Simulation summary

Within PBEsol on r2SCAN+rVV10 geometries, an M-phase (P21/c) ZrO<sub>2</sub> (001) film with 6 layers of metal ions and vacuum on both sides (2×1 cell, bare, 1 Y_Zr + 1 H_i per 54 Å² cell, dopants in the outermost cation layer) (remark: not checked against measurements) is found to have a solution energy (taking up bixbyite Y2O3 and H2O and giving off monoclinic ZrO2) of -1.324 eV per Y and a change on doping in the vacuum-level step (face near the dopants minus far face) of -1.19 eV.